| crystal | system | theory | remark | result |
|---|---|---|---|---|
| Al(CH3)2Cl* + TiF4* ⟶ Al(CH3)2ClF* + TiF3* step at the Al-terminated γ-TiAl (110) slab | - | harmonic transition-state theory on RPBE//rev-vdW-DF2 | may include the slab's own magnetism; a much lower path may exist | log10 of the reverse rate constant in s⁻¹ at 300 °C, per site at unit coverages 1.0 |
| P substituting for Al at the metastable form of the coincidence interface of RuAl(110) with O-terminated α-quartz SiO2(0001) | area per solute 1.26 nm², supercell with 10:6 surface cells, rotation angle 0°, in-plane strains in SiO2 of 1.1% and -1% | RPBE | the same calculation in r2SCAN missed its lab check; an idealized interface, with no sites tried inside the SiO2; the partner has distorted; the clean interface may be only metastable; the host has moments that may be an artifact; the interface was relaxed in a higher electronic state; the conductor would break within itself first; the fracture surfaces are metastable; the bare oxygen-rich face may have a lower form | change in ideal work of separation per segregant atom, Rice-Wang thermodynamic model, segregant on the RuAl fracture surface (negative if embrittling) -0.33 eV |
| gas-phase reaction SiF3(NHEt) → SiF3 + NHEt | - | a collision-limit estimate on ωB97M-V//PBE0-D3(BJ) | not checked against measurements | log10(k∞,max/s⁻¹) at 200 °C -33.3; log10(k∞,max/s⁻¹) at 300 °C -24.2; log10(k∞,max/s⁻¹) at 400 °C -17.7 |
| gaseous Mo(CO)4(PH3) | name: tetracarbonyl(phosphine)molybdenum | ωB97X-D3(BJ) | - | Hirshfeld charge on Mo 0.22 e; least positive Hirshfeld partial charge among the CO ligands -0.16 e; maximum Hirshfeld ligand charge q_max(CO) -0.07 e; Hirshfeld partial charge on the phosphine ligand 0.15 e |
| amorphous HfO2 surface with an OH density of 6.7 nm⁻² | reaction O-H* + HfCp(NMe2)3 → O-Hf(C5H5)(NMe2)2* + HNMe2 (HfCp(NMe2)3 = (cyclopentadienyl)tris(dimethylamido)hafnium) at a full inhibitor layer of CF3COOH (bound by CF3COOH + OH* → C2O2F3* + H2O; 4.2 per nm²), surface cell area 1.19 nm², p = 10 Pa | transition-state theory on HSE06-D3(BJ)//r2SCAN+rVV10 | not checked against measurements; an unconfirmed saddle; one patch of a glass that a learned potential made; with estimated vibrations | Arrhenius E_a of the reaction from the adsorbed state at 250 °C 1.64 eV; log10(k/s⁻¹) from the adsorbed state at 250 °C -5.2; log10 of the reaction probability per impingement at T = 250 °C -19.7 |
| Nb(CH2)(a) → Nb(a) + CH2(a) on the NbSi2(10-12) surface terminated by Si | - | rev-vdW-DF2 | this method missed its lab check | E_TS − E_IS, with the adsorbed reactant as initial state 0.77 eV |
| CH3CH2O adsorbed on the Ir(111) surface precovered with 11.6 × 10^14 F atoms/cm² | surface cell area 1.03 nm² | rev-vdW-DF2 | this method missed its lab check on clean surfaces | E_form (ref. CH4(g), H2O(g), H2(g)) 0.68 eV; coverage-induced change in adsorption energy from the clean surface (positive if weaker) -0.80 eV |
| the reaction CHCHCHCHCHCHCHCH* + O* → CHCHCHCHCHCHCCH* + OH* on Cu(111) | - | RPBE//rev-vdW-DF2 | not checked against measurements | ΔE_rxn (species adsorbed separately) -0.04 eV |
| reaction ScBr3(g) + SiH2Cl2(g) → Sc(SiHCl2)Br2(g) + HBr(g) | - | collision-limit rate theory on r2SCAN-D4//ωB97X-D3(BJ) | not checked against measurements; no saddle was found, and the real rate may be far lower | base-10 logarithm of an upper limit to the limiting high-pressure rate constant k_∞ in cm³ molecule⁻¹ s⁻¹ at 100 °C -31.3; base-10 logarithm of an upper limit to the limiting high-pressure rate constant k_∞ in cm³ molecule⁻¹ s⁻¹ at 200 °C -26.8; base-10 logarithm of an upper limit to the limiting high-pressure rate constant k_∞ in cm³ molecule⁻¹ s⁻¹ at 300 °C -23.8; base-10 logarithm of an upper limit to the limiting high-pressure rate constant k_∞ in cm³ molecule⁻¹ s⁻¹ at 400 °C -21.6 |
| amorphous InGaZnO_x (In/Ga/Zn molar ratio 1/1/4) | Zn atom (bonded to 4 O at 1.96 to 1.99 Å), pristine structure from quench run 3 | r2SCAN with semicore states | such values missed their lab check; a learned potential made the glass | ⁶⁷Zn quadrupolar coupling constant C_Q 14.7 MHz |
| bare (0001)-oriented ruthenium surface | C atom (in C8H8O2Ru; bonded to H, 2 C and Ru; one of 4 alike) of reacted tricarbonyl(1,3-cyclohexadiene)ruthenium (split into C8H8O2Ru (on Ru) and CO (on Ru)), at a coverage of 0.99/nm² | r2SCAN ΔSCF on r2SCAN+rVV10 geometries | not checked against measurements; other products may be lower; a charge-transfer final state, so the main line may lie higher | core-level C 1s binding-energy shift (relative to C bonded to H, 2 C and Ru in gaseous Ru(chd)(CO)3, 1.43, 1.51 and 2.22 Å from its heavy neighbours, after adding the adsorbate-free surface's work function) -1.10 eV; final-state (screening) part of the C 1s shift (relative to C bonded to H, 2 C and Ru in gaseous Ru(chd)(CO)3, 1.43, 1.51 and 2.22 Å from its heavy neighbours, after adding the adsorbate-free surface's work function) -1.97 eV |
| electron-capture-induced dissociation of vapor-phase P(OH) into OH and P⁻ | - | r2SCAN-D4//ωB97X-D3(BJ) | not checked against measurements | reaction threshold energy from thermochemistry at 0 K 3.00 eV |
| amorphous InGaZnO4 | O atom (bonded to 1 In, 1 Ga and 1 Zn; to 2 In and 1 Ga without the defect; 3.33 Å from the defect) at interstitial H (charge -1; as a hydroxyl; nearest metals Ga at 2.4 Å, In at 2.6 Å, Ga at 2.7 Å, Zn at 2.8 Å and In at 3.3 Å) | HSE06 on r2SCAN geometries | such values missed their lab check; a learned potential made the glass; it may ionize in a larger cell; metals trap two of the electrons, and in HSE06 such forms are almost never as stable as charge +1 | C_Q(¹⁷O) 3.50 MHz |
| gas-phase reaction SiF3(NEtMe) → SiF3(NHMe) + C2H4 | - | PBE0-D3(BJ) | not checked against measurements | enthalpy of activation at 298 K (one step) 303.3 kJ mol⁻¹; ΔS‡ (298 K, 1 bar), one step 3 J/(mol K) |
| amorphous Al2O3 with 7.2 OH per nm² | Mo(CO)6 adsorbed on a full inhibitor layer of butanoic acid (bound by nPrCOOH + OH* → C4H7O2* + H2O; 4.5 per nm²), less one molecule per cell,, 1.11 nm² cell | rev-vdW-DF2//r2SCAN+rVV10 | not checked against measurements; one patch of a glass that a learned potential made; the reference layer relaxed to a lower form; the slab has a lower form | molecular E_ads, negative for exothermic adsorption -0.65 eV |
| Mo (110), bare | reaction [C6H5N]H* + ZnEt2 → [C6H5N]ZnEt* + C2H6 (ZnEt2 = diethylzinc) at a full inhibitor layer of aniline (bound by aniline → C6H6N* + ½ H2; 2.6 per nm²), surface cell area 1.54 nm², p = 10 Pa | transition-state theory on r2SCAN+rVV10 | not checked against measurements; with estimated vibrations | log10 of the first-order rate constant for desorption of the gaseous product in s⁻¹ at 250 °C 10.4; log10 of the reaction probability per impingement at T = 250 °C -10.6 |